tetragonal MoMn<sub>2</sub>Al<sub>5</sub> in I4/mmm / r2SCAN (remark: doubtful) / mean atomic volume 14.1 Å3/atom
tetragonal MnCo<sub>2</sub>Al<sub>2</sub>Ga<sub>2</sub> in P-4m2 / PBEsol / ρ 6.730 g cm⁻³ / average nearest-neighbor distance 2.425 Å